DFT results

perovskite cell of 8 CaTiO<sub>3</sub> units with 6 of its titanium atoms replaced by tin, single quasirandom atomic arrangement, relaxed to σ<sub>ij</sub> = 0
functional: HSE06 on r2SCAN+rVV10 geometries
remark: not checked against measurements
energy of formation from the perovskites, 0.25 CaTiO<sub>3</sub> + 0.75 CaSnO<sub>3</sub>: 32.5 meV per formula unit